Co₃NiSi₄ (100) (No. 4), 8.9 Å thick by PBEsol → DOS within ~0.2 eV of E_F 0.769 states/eV per atom